First-principles data

- second TS of Si-N bond breaking in the Si₃N₄ model cluster Si(OH)3-NHSiH3 by F⁻ in aqueous solution, 2 further explicit waters, etchant at 1 mol/L, associative path; at this point: H transfer: ωB97M-V/SMD//B3LYP-D4 WBI(Si–N_leaving) 0.48, partial charge on the central Si from IAO population analysis 1.88 e, IAO-derived partial atomic charge on the N being displaced -1.06 e
- second intermediate in the aqueous cleavage of the Si-N bond of Si(CH3)2(NH2)-NHSiH3 (a cluster model of SiCN) by HF with H3PO4, 3 further explicit waters, etchant at 1 mol/L, its parts already together, associative path; at this point: adduct: ωB97M-V/SMD//B3LYP-D4 WBI(Si–N_leaving) 0.44, partial charge on the central Si from IAO population analysis 1.64 e, IAO-derived partial atomic charge on the N being displaced -0.94 e, Wiberg bond index of the newly formed Si–F bond 0.56